First-principles data

PBE run on 4H hexagonal Ag, substitutional platinum impurity (Pt_Ag) (site 1 of 2), 25% Pt-doped finished: unit cell dimension a = 2.858 angstrom, unit cell dimension c = 9.612 angstrom, mean distance between the dopant and its 12 nearest neighbours = 2.875 angstrom, relative change in mean atomic volume = -4.727 %
PW91 run on Mg2InGa3O8 (R-3m) finished: mean atomic volume = 11.6 Å3/atom